Calculated properties

lithium barium orthosilicate (#121); PBEsol; density 4.147 g/cm³; mean distance to the nearest neighbour 1.882 Å; lattice constant a 5.285 Å; lattice constant c 6.975 Å; mean distance from the Si site to its 4 nearest neighbours 1.657 Å
SrFeAlSe4 (#125); HSE06; density 4.239 g/cm³; mean distance to the nearest neighbour 2.525 Å; lattice constant a 7.823 Å; lattice constant c 6.226 Å; mean distance from the Fe site to its 4 nearest neighbours 2.426 Å
Hf2Zr2Pt3Au (#38); r2SCAN; density 14.38 g/cm³; mean distance to the nearest neighbour 2.746 Å
Hf2MoCo6Al3 (#123); PBEsol; density 9.469 g/cm³; mean distance to the nearest neighbour 2.547 Å; lattice constant a 2.984 Å; lattice constant c 17.48 Å; mean distance from the Hf site to its 8 nearest neighbours 2.617 Å
Nb3Ru4Ti (#139); PBEsol; density 10.01 g/cm³; mean distance to the nearest neighbour 2.672 Å; lattice constant a 4.301 Å; lattice constant c 13.11 Å; mean distance from the Ti site to its 14 nearest neighbours 2.845 Å
Ca8Co (Fm-3m), +0.75% uniaxial strain along [110]; r2SCAN; density 1.816 g/cm³; mean distance to the nearest neighbour 2.979 Å; shortest distance from Ca to its first shell of neighbours 2.702 Å; longest distance from Ca to its first shell of neighbours 3.969 Å; mean transverse strain -0.178 %
MnFeIn (#62); PBEsol; density 8.458 g/cm³; mean distance to the nearest neighbour 2.574 Å; lattice constant a 5.287 Å; lattice constant b 4.191 Å; lattice constant c 7.997 Å; mean distance from the In site to its 12 nearest neighbours 2.811 Å
ZrIrCo4 (#216), ε_[001] = +0.5%, uniaxial; PBEsol; density 11.52 g/cm³; mean distance to the nearest neighbour 2.485 Å; shortest distance from Ir to its first shell of neighbours 2.767 Å; longest distance from Ir to its first shell of neighbours 2.897 Å; mean transverse strain -0.167 %
FeNi4Cd3 (#123); PBEsol; density 9.526 g/cm³; mean distance to the nearest neighbour 2.580 Å; lattice constant a 2.882 Å; mean distance from the Cd site to its 12 nearest neighbours 2.758 Å
Hg4SSeTe2 (#12); r2SCAN; density 9.547 g/cm³; mean distance to the nearest neighbour 2.873 Å; lattice constant a 13.91 Å; lattice constant b 4.137 Å; lattice constant c 7.171 Å; β of the conventional cell 99.85 °
SrCdSSe (#160); PBEsol; density 5.292 g/cm³; mean distance to the nearest neighbour 2.839 Å; lattice constant a 4.150 Å; lattice constant c 19.63 Å; mean distance from the Cd site to its 6 nearest neighbours 2.811 Å
RhCu2Al4 (#12); r2SCAN; density 5.814 g/cm³; mean distance to the nearest neighbour 2.557 Å; lattice constant a 8.390 Å; lattice constant b 2.853 Å; lattice constant c 8.079 Å; β of the conventional cell 93.64 °